Computed values

Calculations on MnVS4 in Cmmm with revPBE (remark: doubtful: it includes the strain energy of another functional's geometry) yield an energy of formation of -0.38 eV per atom.